According to r²SCAN, one O atom captured by the Ti monovacancy in TiB2 (space group P6/mmm) (remark: not checked against measurements) has a base-10 logarithm of the number of vacancies per host atom needed to bind half of the oxygen atoms at 100 °C of -28.2, a base-10 logarithm of the number of vacancies per host atom needed to bind half of the oxygen atoms at 400 °C of -16.2 and a base-10 logarithm of the number of vacancies per host atom needed to bind half of the oxygen atoms at 800 °C of -10.6.